Simulation summary

- H-Ge(111) surface with each top Ge atom singly terminated, etch step (*Ge)SiI3 + H(g) → *Ge• + SiHI3(g) (H• breaking the last Si-Ge back bond, from the Si side), supercell cross-section 1.25 nm²: HSE06-D3(BJ)//r2SCAN+rVV10 (remark: not checked against measurements) E_ads of the reactant (negative if bound) -0.02 eV, reaction energy ΔEr (free reactants → free products) -0.41 eV, final-state energy relative to the separated reactants (products still adsorbed) -1.13 eV, energy required to desorb the volatile reaction product 0.71 eV